Simulation summary

- InGaAlP3 [P3m1]: r2SCAN calculated band-gap energy 1.6 eV
- α-Zr [P63/mmc]: PBEsol (remark: without LO-TO splitting) highest Γ-point phonon frequency 162 1/cm
- ordered Ta0.5Nb0.5Co2 [R-3m]: MACE-MPA-0 (machine-learned potential) frequency of the lowest Γ-point optical mode (negative values denote imaginary frequencies) 69.09 1/cm
- Sc2AlGaN4 [P-1], P-1 order with 80% unlike pairs: AM05 average volume per atom 10 Å³ per atom